crystal; case; functional; remark; core-level C 1s binding-energy shift (relative to C bonded to 3 H and Si in gaseous SiHMe(OEt)2) [eV]
amorphous SiO2 with 4.1 OH per nm²; "C atom (in CH5OSi; bonded to 3 H and Si) of the adsorbed product of the step O-SiHMe(OEt)* + H2O → O-SiHMe(OH)* + EtOH (earlier: SiHMe(OEt)2 binds at O-H and loses OEt as EtOH), coverage 0.69 per nm²"; HSE06 ΔSCF on r2SCAN+rVV10 geometries; "not checked against measurements; one small patch, and a learned potential made the glass; the surface is metastable, as it has a lower form; the product may have lower forms"; 0.12